Calculated properties

With DFT (r2SCAN), we obtain for orthorhombic CrFe<sub>2</sub>Rh<sub>3</sub>(010) [No. 65] (11.2 Å thick film) (remark: doubtful) an electronic density of states near the Fermi level (within about 0.2 eV) of 0.837 states/eV per atom, a spin polarization P close to the Fermi level of -16.12 % and a largest atomic spin magnetic moment of 3.322 μB. With r²SCAN+D3(BJ), we obtain for monoclinic Hf<sub>4</sub>NbC<sub>2</sub>N<sub>3</sub>(010) [No. 8] (6.8 Å thick film) (remark: doubtful) an electronic density of states near the Fermi level (within about 0.2 eV) of 0.279 states/eV per atom. Calculations on rhombohedral Ta<sub>5</sub>Mo<sub>2</sub>(0001) [No. 166] (6.5 Å thick film) with TM yield an electronic density of states near the Fermi level (within about 0.2 eV) of 1.558 states/eV per atom. Calculations on monoclinic Y<sub>2</sub>CuAl<sub>3</sub>(010) [No. 8] (8.9 Å thick film) with DFT (r2SCAN) (remark: doubtful) yield an electronic density of states near the Fermi level (within about 0.2 eV) of 0.599 states/eV per atom. With SG4, we obtain for the (10-11) surface of Sc4Co2Cu [R-3m] (11.2 Å film) an electronic density of states near the Fermi level (within about 0.2 eV) of 0.856 states/eV per atom. Calculations on tetragonal SnTe<sub>3</sub>(100) [No. 129] (8.8 Å thick film) with DFT (r2SCAN) (remark: doubtful) yield an electronic density of states near the Fermi level (within about 0.2 eV) of 0.423 states/eV per atom. With DFT-PBEsol, we obtain for a (101)-oriented slab of Sc<sub>3</sub>CuAl<sub>2</sub> (t<sub>film</sub> ≈ 12 Å, surface ∥ parent {310}_cubic, outermost Al → Mg) an electronic density of states near the Fermi level (within about 0.2 eV) of 0.867 states/eV per atom. With HSE03, we obtain for the (311) surface of L12 FePd3 [Pm-3m] (5.8 Å film) (remark: doubtful: the cells may be in different spin or electronic states, so their differences needn't come from the stated change) an electronic density of states near the Fermi level (within about 0.2 eV) of 0.442 states/eV per atom, a spin polarization P close to the Fermi level of -37.48 % and a largest atomic spin magnetic moment of 3.873 μB. With HISS, we obtain for tetragonal MgCoGe [No. 129] an electronic density of states near the Fermi level (within about 0.2 eV) of 0.278 states/eV per atom. With DFT-PBEsol, we obtain for hexagonal Au<sub>3</sub>Ag<sub>2</sub>In [No. 187] an electronic density of states near the Fermi level (within about 0.2 eV) of 0.272 states/eV per atom. With DFT (r2SCAN), we obtain for tetragonal CaRuCuSi<sub>2</sub> [No. 119] an electronic density of states near the Fermi level (within about 0.2 eV) of 0.521 states/eV per atom. With SG4, we obtain for trigonal LaPt<sub>2</sub>PdSi<sub>2</sub>(10-10) [No. 164] (10.9 Å thick film) an electronic density of states near the Fermi level (within about 0.2 eV) of 0.468 states/eV per atom. Calculations on the (11-20) surface of YbPt2B [P6222] (6.2 Å film) with HISS (remark: doubtful) yield an electronic density of states near the Fermi level (within about 0.2 eV) of 0.254 states/eV per atom. Calculations on a (11-20)-oriented slab of gadolinium diboride (≈8 Å thick, Gd → Y substitution at the outermost Gd sites) with HISS yield an electronic density of states near the Fermi level (within about 0.2 eV) of 0.236 states/eV per atom, a spin polarization P close to the Fermi level of -24.34 % and a largest atomic spin magnetic moment of 7.130 μB. With r²SCAN+SOC, we obtain for orthorhombic Ta<sub>4</sub>Pd(010) [No. 69] (6.7 Å thick film) an electronic density of states near the Fermi level (within about 0.2 eV) of 0.897 states/eV per atom. With DFT-PBEsol, we obtain for TmFe2Si2 [I4/mmm] an electronic density of states near the Fermi level (within about 0.2 eV) of 2.715 states/eV per atom, a spin polarization P close to the Fermi level of -81.78 % and a largest atomic spin magnetic moment of 1.417 μB. Calculations on orthorhombic Sr<sub>2</sub>CaIr(010) [No. 62] (4.8 Å thick film) with DFT-PBEsol (remark: doubtful) yield an electronic density of states near the Fermi level (within about 0.2 eV) of 0.556 states/eV per atom. With vdW-DF3-opt2, we obtain for tetragonal Ti<sub>2</sub>Co<sub>2</sub>Al [No. 127] an electronic density of states near the Fermi level (within about 0.2 eV) of 0.818 states/eV per atom. Calculations on the (100) surface of CaAg2GaS4 [I-42m] (6.8 Å film) with HISS yield an electronic density of states near the Fermi level (within about 0.2 eV) of 0.402 states/eV per atom. Calculations on the (101) surface of Mg4ZrAg5 [P4/mmm] (12.4 Å film) with GAM (remark: doubtful) yield an electronic density of states near the Fermi level (within about 0.2 eV) of 0.497 states/eV per atom. Calculations on orthorhombic PtAu(100) [No. 65] (6.9 Å thick film) with vdW-DF3-opt1 yield an electronic density of states near the Fermi level (within about 0.2 eV) of 0.886 states/eV per atom. Calculations on a (101)-oriented slab of WSi (with a thickness of about 11 Å) with DFT (r2SCAN) yield an electronic density of states near the Fermi level (within about 0.2 eV) of 0.301 states/eV per atom. Calculations on orthorhombic CaAgGe<sub>2</sub>(010) [No. 62] (10.8 Å thick film) with DFT (LDA) yield an electronic density of states near the Fermi level (within about 0.2 eV) of 0.383 states/eV per atom. Calculations on the (001) surface of Pt2Cu [Cmcm] (3.9 Å film) with hybrid DFT (HSE06) yield an electronic density of states near the Fermi level (within about 0.2 eV) of 0.551 states/eV per atom. With r²SCAN+D3(BJ), we obtain for a sheet of PdNb2S3Se3 [Cm] (2 layers) an electronic density of states near the Fermi level (within about 0.2 eV) of 0.158 states/eV per atom. Calculations on a 2D slab of monoclinic Hf<sub>3</sub>SnSe<sub>6</sub>Te<sub>2</sub> [No. 8] (2 ML) with rVV10 yield an electronic density of states near the Fermi level (within about 0.2 eV) of 0.272 states/eV per atom. Calculations on tetragonal Mg<sub>3</sub>Ge<sub>2</sub>(100) [No. 96] (10.6 Å thick film) with TM yield an electronic density of states near the Fermi level (within about 0.2 eV) of 0.297 states/eV per atom. With mBEEF, we obtain for a 2D slab of rhombohedral MnGeTe<sub>3</sub> [No. 148] (2 ML) an electronic density of states near the Fermi level (within about 0.2 eV) of 0.427 states/eV per atom, a spin polarization P close to the Fermi level of 99.88 % and a largest atomic spin magnetic moment of 4.184 μB. With HISS, we obtain for La3RuSn [P21/m] an electronic density of states near the Fermi level (within about 0.2 eV) of 0.583 states/eV per atom. With r²SCAN+SOC, we obtain for tetragonal Pt<sub>4</sub>Sn(101) [No. 87] (10.2 Å thick film) an electronic density of states near the Fermi level (within about 0.2 eV) of 0.793 states/eV per atom. With DFT (LDA), we obtain for a sheet of Fe2Ga2S5 [P63/mmc] (2 layers) (remark: not the ground state; doubtful: the cells may differ in a second way, such as a distortion that only some of them made, so their differences needn't come from the stated change) an electronic density of states near the Fermi level (within about 0.2 eV) of 0.956 states/eV per atom. With DFT-PBEsol, we obtain for the (100) surface of MgLaZn2In [I-4m2] (8.8 Å film) (remark: doubtful) an electronic density of states near the Fermi level (within about 0.2 eV) of 0.678 states/eV per atom.